1. the gas-phase reaction Mo(NMe2)5 → MoH(NMe2)4 + MeN=CH2: r2SCAN-D4//PBE0-D3(BJ) (remark: not checked against measurements; the saddle lies below the separated products) ΔH‡_298K for a single step 124.1 kJ mol⁻¹
2. 2H-molybdenum ditelluride (P6$_3$/mmc), boron at an interstitial site: r2SCAN+rVV10 Bader charge on B for defect charge state q = +1 -0.39 e, Bader charge on B for defect charge state q = 0 -0.35 e, Bader charge on B for defect charge state q = -1 -0.31 e